DFT results

Formula & Symmetry & Theory & Result \\
\hline
Cr$_{3}$Cu$_{3}$Li$_{4}$Sb$_{2}$O$_{16}$ & No. 8 & r2SCAN+U & total DOS at the Fermi energy calculated with SOC 0.10 per eV per atom \\
ZnRh$_{5}$Fe$_{2}$B$_{2}$ & No. 127 & r2SCAN & Rh–B nearest-neighbor distance 2.10 Å; Rh–Zn nearest-neighbor distance 2.53 Å; Fe–B nearest-neighbor distance 2.54 Å \\
Zn$_{3}$TiHf$_{2}$ & No. 123 & r2SCAN & mean atomic volume 16.8 Å^3/atom \\
Cd$_{2}$MgSrF$_{8}$ & No. 10 & r2SCAN & occupation n_4d per Cd atom 10; centre of gravity of the occupied Cd 4d states with respect to the top of the valence band -4.66 eV; occupation n_2p per F atom 5.8; centre of gravity of the occupied F 2p states with respect to the top of the valence band -1.53 eV \\
FeReP & No. 62 & r2SCAN & imaginary part of the interband dielectric function at 3 eV 18; imaginary part of the interband dielectric function at 5 eV 13 \\
AgPdSr$_{2}$P$_{2}$ & No. 187 & r2SCAN & ratio of absorption cross-section to particle volume for a small sphere suspended in water at wavelengths of 400 to 700 nm 14 μm²/μm³; ratio of absorption cross-section to particle volume for a small sphere suspended in water at wavelengths of 700 to 1350 nm 13 μm²/μm³ \\
Ni$_{2}$BaAs$_{4}$ & No. 70 & r2SCAN & ħω_p (intraband, unscreened) 2.55 eV; lowest principal unscreened plasma frequency 2.33 eV; energy of the lowest plasmon mode 14.92 eV; solar absorptivity of the opaque material 50 %; fraction of daylight transmitted by a 10-nm-thick film 31 %; width of the photon-energy range with hyperbolic dispersion 0.00 eV \\
Cs2FeTiS4 & Fddd & r2SCAN+rVV10 & E$_{hull}$ 2 meV per atom; E$_{coh}$ 4.36 eV atom⁻¹; density ρ 3.45 g/cm3 \\